At the ωB97M-V/SMD//B3LYP-D4 with no outer waters level, Ti(C3H5O3)(OH)(H2O)3²⁺ (aq) (distorted octahedral, singlet, ligand bound by 1 alcohol O and 1 carboxyl O, protonated at carboxyl O; ligand, in any protonation state: L-lactate) shows a Wiberg bond order between titanium and the ligand's alcohol oxygen of 1.11, a Ti–ligand Wiberg bond order (carboxyl O donor) of 0.29, a Ti–hydroxido Wiberg BO of 1.26, a minimum Ti–water Wiberg bond order of 0.36 and a highest Wiberg bond index (WBI) between Ti and a coordinated water molecule of 0.40.